Crystal & Symmetry & Case & Theory & Remark & Result & experiment \\
\hline
monoclinic Cr2Mo3O12 & C2/c & - & r2SCAN & - & mean atomic volume 16.6 A^3/atom & - \\
cubic Al2Hf2O7 & Fd-3m & - & r2SCAN & - & r2SCAN-calculated ε_inf 4.26 & - \\
orthorhombic ZnInAsSe3 & Pmn21 & - & HSE06 & - & calculated electronic band gap 0.75 eV & - \\
cubic HfZrC & F-43m & V(C)^{0} & r2SCAN & - & vacancy-induced change in total magnetic moment 0.00 μ_B & - \\
Lu8Zr7N6 & R-3m & (0001) surface & r2SCAN & - & surface energy 1.55 J m⁻² & - \\
Sr2PbBi2Si3O12 & P-1 & (1-10) surface, against: InP & r2SCAN & a learned potential puts a cut that couldn't be used 0.16 J/m² lower & depth of the valence band maximum below the vacuum level in semilocal DFT 5.27 eV; semilocal EA 2.16 eV & - \\
orthorhombic CsLi2Sb & Pmmn & - & r2SCAN+rVV10 & - & elongation ratio of the Wulff shape 1.01; flatness of the equilibrium crystal shape 1.22; Wulff area fraction of the main facet family 42 %; average surface energy of the equilibrium crystal shape 0.38 J m⁻²; formation energy E_f of 5 nm NPs -0.608 eV per atom; equilibrium crystal shape (ECS) sphericity Ψ 0.93 & - \\
orthorhombic LaRu(010) & Cmcm & - & r2SCAN & - & surface energy 0.65 J m⁻² & - \\
monoclinic Mg5Cd24SiSe30 & C2 & - & HSEsol & - & calculated electronic band gap 0.74 eV & - \\
SrLaMgTaO6 & Pc & - & r2SCAN & - & net magnetization 0.00 μB per atom & - \\
monoclinic BaBiO3 & C2/m & - & r2SCAN & - & theoretical density 7.90 g cm⁻³; E_hull (compound itself excluded from the hull) -21 meV per atom; E_coh per atom 4.56 eV per atom & BaBiO3 (orthorhombic): density = 7.88 g/cm³ \\
orthorhombic Hf2Nb3CuSi3 & Pnma & - & a learned potential, on a structure that the potential relaxed and DFT didn't & - & volume after relaxation with a machine-learning interatomic potential instead of DFT 16.36 A^3/atom; formation energy from a machine-learning potential on its own relaxed structure without DFT relaxation -0.652 eV per atom; MLIP energy above competing phases (MLIP-relaxed structure, no DFT relaxation) 47 meV per atom & - \\
orthorhombic AgPtO3 & Cmmm & - & r2SCAN & - & theoretical density 9.67 g cm⁻³; E_hull (compound itself excluded from the hull) -25 meV per atom; E_coh per atom 3.85 eV per atom; DOS(EF) 0.45 per eV per atom & - \\
BaSrSiO4 & Pnma & - & r2SCAN & - & calculated electronic band gap 5.65 eV & - \\
monoclinic ZnGa2Cl4 & P21/c & - & r2SCAN+rVV10 & - & shear modulus 5 GPa; Young's modulus of elasticity 13 GPa & - \\
cubic TlZn2Cl5 & Fd-3m & - & r2SCAN+rVV10 & - & heat of formation -1.38 eV per atom & - \\
AlV2O4 & R3m & - & r2SCAN & - & shear modulus 88 GPa; Young's modulus of elasticity 231 GPa & - \\
hexagonal Ta2V3Si & P63/mmc & - & r2SCAN & - & net magnetization 0.00 μB per atom & - \\
MnFe2S4 & I-4 & start: r²SCAN & G0W0 from r2SCAN & - & fundamental gap from single-shot GW on top of r²SCAN 1.54 eV; smallest same-spin direct gap from G0W0 on top of r²SCAN 1.96 eV; spin splitting of the conduction band edge (r2SCAN+G0W0) 0.14 eV; valence band edge spin splitting (G0W0 on r2SCAN) 0.42 eV & - \\
hexagonal TiO & P-62m & - & r2SCAN+U & - & bulk elastic modulus 191 GPa & - \\
tetragonal KIn6SbAs4Te2 & P-4m2 & - & r2SCAN & - & theoretical density 5.24 g cm⁻³; E_hull (compound itself excluded from the hull) 25 meV per atom; E_coh per atom 2.90 eV per atom & - \\
rhombohedral YBiSeS2 & R3m & - & rev-vdW-DF2 & - & theoretical density 5.56 g cm⁻³; E_hull (compound itself excluded from the hull) 58 meV per atom & - \\
triclinic K3AgMg4(PO4)4·4H2O & P1 & - & r2SCAN & - & mean atomic volume 10.8 A^3/atom & - \\
LiBi3O3SIF & P21/m & - & HSE06 & - & calculated minimum direct energy gap 2.16 eV & - \\
rhombohedral ZnSBr2 & R3m & - & r2SCAN & - & mean atomic volume 32.3 A^3/atom & - \\
monoclinic Nb4C3(24-1) & C2/c & - & r2SCAN+rVV10 & - & surface energy 2.38 J m⁻² & - \\
trigonal Co5Ge(10-10) & P-3m1 & - & r2SCAN & - & surface energy 2.27 J m⁻² & - \\
trigonal CoAl2Te4 & P-3m1 & - & r2SCAN+rVV10 & - & bulk elastic modulus 32 GPa & - \\
KLaTeSe & R3m & - & HSE06 & - & calculated electronic band gap 2.37 eV & - \\
monoclinic K15In7Ir8O30 & C2/m & - & r2SCAN & - & theoretical density 6.93 g cm⁻³; E_hull (compound itself excluded from the hull) 44 meV per atom; E_coh per atom 4.28 eV per atom & - \\
monoclinic Cu4URuV6O24 & P21/c & - & r2SCAN+U+rVV10 & - & net magnetization 0.22 μB per atom & - \\
rhombohedral RbSc4B6O2 & R-3m & - & r2SCAN+rVV10 & - & mean atomic volume 11.3 A^3/atom & - \\